Calculated properties

* Ru diffusion along the coincidence interface of Ir(111) with Ti-terminated TiN(111), matched at 16:13 surface cells, rotated by 13.9°, TiN strained by 0.8% and 0.8%: RPBE (remark: the same calculation in r2SCAN missed its lab check; an idealized interface; metastable, as the host can rebuild around the defect; not relaxed in its magnetic state) segregation energy, E_seg, with respect to the most stable bulk site in Ir (negative for attraction) 0.03 eV
* Mo impurity in a Σ5(001) twist boundary of FCC Ir, 1.35 solute atoms per nm²: DFT-r2SCAN (remark: this method missed its lab check) lowest segregation energy E_seg,min with respect to the most stable solute site in bulk Ir (negative if bound) -0.19 eV
* Th diffusion along the coincidence interface of Ir(111) with Ta-terminated WC-type TaN(0001), matched at 16:13 surface cells, rotated by 13.9°, TaN strained by 2.7% and 2.7%: DFT-r2SCAN (remark: this method missed its lab check; an idealized interface) segregation energy, E_seg, with respect to the most stable bulk site in Ir (negative for attraction) -0.67 eV
* Si diffusion along the coincidence interface of Ir(111) with Si-terminated 3C-SiC(111), matched at 4:3 surface cells, rotated by 30°, SiC strained by 1.9% and 1.9%: DFT-PBEsol (remark: the same calculation in r2SCAN missed its lab check; an idealized interface) segregation energy, E_seg, with respect to the most stable bulk site in Ir (negative for attraction) -0.48 eV